Simulation summary

Crystal	Space group	Theory	Calculated band gap [eV]
orthorhombic ordered Sn0.5Ge0.5O2	No. 47	r2SCAN+rVV10	1.60